Simulation summary

r2SCAN+D3(BJ) gives monoclinic Sb$_2$O$_3$ [No. 11] (at 6 GPa) a longest distance from Sb to its first shell of neighbours of 2.014 Å and a change in volume of -14.48 %.